Calculated properties

We ran DFT-r2SCAN on a Zn atom (bonded to 3 O; to 4 O without the defect; 3.70 Å from the defect) at interstitial H (charge -1; as a hydroxyl; nearest metals Zn at 2.5 Å, Zn at 2.5 Å, Zn at 2.8 Å, Zn at 2.9 Å and Ga at 3.0 Å) in amorphous Ga-Zn oxide (Ga:Zn = 1:5) (remark: not checked against measurements; a learned potential made the glass; metals trap two of the electrons, and in HSE06 such forms are almost never as stable as charge +1; includes a lasting rearrangement of the glass; without the cell's charged background, about 0.2 eV higher per unit of positive charge; with the core hole its sign may differ) and found that its initial-state Zn 1s binding-energy shift (relative to its element's mean in the defect-free film) is 0.88 eV and its initial-state Zn 1s binding-energy shift (relative to the same atom without the defect) is 0.97 eV.
When a Zn atom (neighbours O at 1.87, 1.93 and 2.15 Å; H at 1.76 Å; nearest metal Zn at 2.58 Å; 1.76 Å from the defect) at an O vacancy holding one H (charge -1; as H on metal; the missing O was bonded to 4 Zn; nearest metals Zn at 1.9 Å, Zn at 1.9 Å, Zn at 2.0 Å, Zn at 2.5 Å and In at 3.0 Å) in a-InZnO (In:Zn = 1:5) is calculated with DFT-r2SCAN (remark: not checked against measurements; a learned potential made the glass; it may ionize in a larger cell; metals trap two of the electrons, and in HSE06 such forms are almost never as stable as charge +1; without the cell's charged background, about 0.2 eV higher per unit of positive charge; with the core hole its sign may differ), the initial-state Zn 1s binding-energy shift (relative to its element's mean in the defect-free film) is 0.77 eV and the initial-state Zn 1s binding-energy shift (relative to the same atom without the defect) is 0.72 eV.
When a Zn atom (bonded to 4 O; 3.72 Å from the defect) (the lower in shift of 2 such) at an O vacancy (charge +2; the missing O was bonded to 2 In and 2 Zn; nearest metals In at 2.3 Å, In at 2.6 Å, Zn at 2.7 Å, Zn at 3.0 Å and Zn at 3.1 Å) in amorphous In-Ga-Zn oxide (In:Ga:Zn = 2:1:3) is calculated with DFT-r2SCAN (remark: not checked against measurements; a learned potential made the glass; without the cell's charged background, about 0.2 eV higher per unit of positive charge; with the core hole its sign may differ), the initial-state Zn 1s binding-energy shift (relative to its element's mean in the defect-free film) is 0.08 eV and the initial-state Zn 1s binding-energy shift (relative to the same atom without the defect) is 0.09 eV.
When a Zn atom (bonded to 4 O and 1 H; to 5 O without the defect; 1.87 Å from the defect) at an O vacancy holding one H (charge -1; as H on metal; the missing O was bonded to 2 Ga and 2 Zn; nearest metals Zn at 1.8 Å, Zn at 2.2 Å, Ga at 2.7 Å, Ga at 3.1 Å and Ga at 3.4 Å) in amorphous In-Ga-Zn oxide (In:Ga:Zn = 1:3:6) is calculated with DFT-r2SCAN (remark: not checked against measurements; a learned potential made the glass; it may ionize in a larger cell; metals trap two of the electrons, and in HSE06 such forms are almost never as stable as charge +1; without the cell's charged background, about 0.2 eV higher per unit of positive charge; with the core hole its sign may differ), the initial-state Zn 1s binding-energy shift (relative to its element's mean in the defect-free film) is 0.12 eV and the initial-state Zn 1s binding-energy shift (relative to the same atom without the defect) is 0.16 eV.
We ran DFT-r2SCAN on a Zn atom (bonded to 4 O; 3.72 Å from the defect) at interstitial H (charge -1; as a hydroxyl; nearest metals Ga at 2.4 Å, Ga at 2.5 Å, Ga at 2.6 Å, Ga at 3.0 Å and In at 3.1 Å) in a-InGaZnO (In:Ga:Zn = 1:4:1) (remark: not checked against measurements; a learned potential made the glass; metals trap two of the electrons, and in HSE06 such forms are almost never as stable as charge +1; without the cell's charged background, about 0.2 eV higher per unit of positive charge; with the core hole its sign may differ) and found that its initial-state Zn 1s binding-energy shift (relative to its element's mean in the defect-free film) is -0.28 eV and its initial-state Zn 1s binding-energy shift (relative to the same atom without the defect) is -0.05 eV.
When a Zn atom (bonded to 4 O; 3.89 Å from the defect) at interstitial H (charge -1; as H on metal; nearest metals Zn at 1.6 Å, Ga at 1.9 Å, Ga at 2.7 Å, Zn at 2.7 Å and Zn at 3.6 Å) in a-InGaZnO (In:Ga:Zn = 1:3:2) is calculated with DFT-r2SCAN (remark: not checked against measurements; a learned potential made the glass; usually not the lowest form at this charge; without the cell's charged background, about 0.2 eV higher per unit of positive charge; with the core hole its sign may differ), the initial-state Zn 1s binding-energy shift (relative to its element's mean in the defect-free film) is -0.17 eV and the initial-state Zn 1s binding-energy shift (relative to the same atom without the defect) is -0.20 eV.
We ran DFT-r2SCAN on a Zn atom (bonded to 3 O and 1 H; to 4 O without the defect; 1.67 Å from the defect) at an O vacancy holding one H (charge +1; as H on metal; the missing O was bonded to 5 Zn; nearest metals Zn at 1.9 Å, Zn at 2.0 Å, Zn at 2.1 Å, Zn at 2.4 Å and Zn at 2.5 Å) in a-InZnO (In:Zn = 1:2) (remark: not checked against measurements; a learned potential made the glass; without the cell's charged background, about 0.2 eV higher per unit of positive charge; with the core hole its sign may differ) and found that its initial-state Zn 1s binding-energy shift (relative to its element's mean in the defect-free film) is 0.57 eV and its initial-state Zn 1s binding-energy shift (relative to the same atom without the defect) is 0.29 eV.
We ran DFT-r2SCAN on a Zn atom (bonded to 5 O; 1.92 Å from the defect) at an O vacancy (charge +2; the missing O was bonded to 2 In, 1 Ga and 1 Zn; nearest metals Ga at 1.6 Å, Zn at 1.9 Å, In at 2.5 Å, In at 2.7 Å and In at 3.3 Å) in amorphous In-Ga-Zn oxide (In:Ga:Zn = 2:1:2) (remark: not checked against measurements; a learned potential made the glass; includes a lasting rearrangement of the glass; without the cell's charged background, about 0.2 eV higher per unit of positive charge; with the core hole its sign may differ) and found that its initial-state Zn 1s binding-energy shift (relative to its element's mean in the defect-free film) is 0.05 eV and its initial-state Zn 1s binding-energy shift (relative to the same atom without the defect) is 0.59 eV.
We ran DFT-r2SCAN on a Zn atom (bonded to 4 O; 2.36 Å from the defect) at interstitial H (charge +1; as a hydroxyl; nearest metals Zn at 2.4 Å, In at 2.8 Å, In at 2.8 Å, In at 2.9 Å and In at 3.2 Å) in a-InZnO (In:Zn = 2:1) (remark: not checked against measurements; a learned potential made the glass; without the cell's charged background, about 0.2 eV higher per unit of positive charge; with the core hole its sign may differ) and found that its initial-state Zn 1s binding-energy shift (relative to its element's mean in the defect-free film) is 0.20 eV and its initial-state Zn 1s binding-energy shift (relative to the same atom without the defect) is 0.09 eV.
When a Zn atom (bonded to 3 O and 1 H; to 4 O without the defect; 1.76 Å from the defect) at an O vacancy with one H 3.9 Å away (charge -1; as H on metal; the missing O was bonded to 1 Ga and 3 Zn; the metals nearest to the vacant site are Zn at 1.5 Å, Zn at 1.6 Å, Zn at 1.8 Å, Zn at 2.0 Å and Zn at 3.3 Å) in a-GaZnO (Ga:Zn = 1:2) is calculated with DFT-r2SCAN (remark: not checked against measurements; a learned potential made the glass; metals trap two of the electrons, and in HSE06 such forms are almost never as stable as charge +1; without the cell's charged background, about 0.2 eV higher per unit of positive charge; with the core hole its sign may differ), the initial-state Zn 1s binding-energy shift (relative to its element's mean in the defect-free film) is 0.44 eV and the initial-state Zn 1s binding-energy shift (relative to the same atom without the defect) is 0.21 eV.
When a Zn atom (bonded to 5 O; 3.24 Å from the defect) at interstitial H (charge -1; as a hydroxyl; nearest metals Ga at 2.4 Å, In at 2.6 Å, In at 2.7 Å, In at 2.7 Å and In at 3.2 Å) in a-InGaZnO (In:Ga:Zn = 10:1:1) is calculated with DFT-r2SCAN (remark: not checked against measurements; a learned potential made the glass; metals trap two of the electrons, and in HSE06 such forms are almost never as stable as charge +1; includes a lasting rearrangement of the glass; without the cell's charged background, about 0.2 eV higher per unit of positive charge; with the core hole its sign may differ), the initial-state Zn 1s binding-energy shift (relative to its element's mean in the defect-free film) is 0.67 eV and the initial-state Zn 1s binding-energy shift (relative to the same atom without the defect) is 0.54 eV.
When a Zn atom (bonded to 5 O; 3.00 Å from the defect) at interstitial H (charge +1; as a hydroxyl; nearest metals In at 2.4 Å, Zn at 2.4 Å, In at 2.7 Å, Zn at 2.7 Å and In at 2.7 Å) in a-InZnO (In:Zn = 1:1) is calculated with DFT-r2SCAN (remark: not checked against measurements; a learned potential made the glass; without the cell's charged background, about 0.2 eV higher per unit of positive charge; with the core hole its sign may differ), the initial-state Zn 1s binding-energy shift (relative to its element's mean in the defect-free film) is -0.19 eV and the initial-state Zn 1s binding-energy shift (relative to the same atom without the defect) is 0.18 eV.
When a Zn atom (bonded to 4 O; 3.62 Å from the defect) at an O vacancy with one H 3.4 Å away (charge -1; as H on metal; the missing O was bonded to 3 In and 1 Zn; the metals nearest to the vacant site are In at 1.7 Å, Zn at 2.0 Å, Zn at 2.2 Å, Zn at 2.7 Å and Zn at 3.0 Å) in a-InZnO (In:Zn = 1:3) is calculated with DFT-r2SCAN (remark: not checked against measurements; a learned potential made the glass; it may ionize in a larger cell; metals trap two of the electrons, and in HSE06 such forms are almost never as stable as charge +1; without the cell's charged background, about 0.2 eV higher per unit of positive charge; with the core hole its sign may differ), the initial-state Zn 1s binding-energy shift (relative to its element's mean in the defect-free film) is -0.09 eV and the initial-state Zn 1s binding-energy shift (relative to the same atom without the defect) is 0.22 eV.
We ran DFT-r2SCAN on a Zn atom (bonded to 4 O; 3.82 Å from the defect) at interstitial H (charge -1; as H on metal; nearest metals Ga at 1.5 Å, Ga at 3.3 Å, Zn at 3.3 Å, Ga at 3.3 Å and Ga at 3.4 Å) in a-GaZnO (Ga:Zn = 2:1) (remark: not checked against measurements; a learned potential made the glass; usually not the lowest form at this charge; includes a lasting rearrangement of the glass; without the cell's charged background, about 0.2 eV higher per unit of positive charge; with the core hole its sign may differ) and found that its initial-state Zn 1s binding-energy shift (relative to its element's mean in the defect-free film) is -0.25 eV and its initial-state Zn 1s binding-energy shift (relative to the same atom without the defect) is -0.16 eV.
When a Zn atom (bonded to 3 O and 1 H; to 4 O without the defect; 1.75 Å from the defect) at an O vacancy holding one H (charge -1; as H on metal; the missing O was bonded to 1 In, 2 Ga and 1 Zn; nearest metals Zn at 1.9 Å, Ga at 1.9 Å, In at 2.5 Å, Ga at 2.9 Å and Ga at 3.1 Å) in non-crystalline InGaZnO₄ is calculated with DFT-r2SCAN (remark: not checked against measurements; a learned potential made the glass; it may ionize in a larger cell; metals trap two of the electrons, and in HSE06 such forms are almost never as stable as charge +1; includes a lasting rearrangement of the glass; without the cell's charged background, about 0.2 eV higher per unit of positive charge; with the core hole its sign may differ), the initial-state Zn 1s binding-energy shift (relative to its element's mean in the defect-free film) is 0.68 eV and the initial-state Zn 1s binding-energy shift (relative to the same atom without the defect) is 0.71 eV.
When a Zn atom (bonded to 4 O; 2.44 Å from the defect) at an O vacancy (charge +2; the missing O was bonded to 1 Ga and 3 Zn; nearest metals Ga at 2.1 Å, Zn at 2.2 Å, Zn at 2.3 Å, Zn at 2.4 Å and Zn at 3.7 Å) in amorphous Ga-Zn oxide (Ga:Zn = 1:1) is calculated with DFT-r2SCAN (remark: not checked against measurements; a learned potential made the glass; without the cell's charged background, about 0.2 eV higher per unit of positive charge; with the core hole its sign may differ), the initial-state Zn 1s binding-energy shift (relative to its element's mean in the defect-free film) is 1.17 eV and the initial-state Zn 1s binding-energy shift (relative to the same atom without the defect) is 1.03 eV.
When a Zn atom (bonded to 5 O; 3.72 Å from the defect) at an O vacancy holding one H (charge -1; as H on metal; the missing O was bonded to 2 In, 1 Ga and 1 Zn; nearest metals Ga at 1.6 Å, In at 2.1 Å, In at 2.2 Å, Zn at 2.9 Å and Zn at 3.0 Å) in a-InGaZnO (In:Ga:Zn = 3:2:1) is calculated with DFT-r2SCAN (remark: not checked against measurements; a learned potential made the glass; it may ionize in a larger cell; metals trap two of the electrons, and in HSE06 such forms are almost never as stable as charge +1; without the cell's charged background, about 0.2 eV higher per unit of positive charge; with the core hole its sign may differ), the initial-state Zn 1s binding-energy shift (relative to its element's mean in the defect-free film) is -0.32 eV and the initial-state Zn 1s binding-energy shift (relative to the same atom without the defect) is -0.28 eV.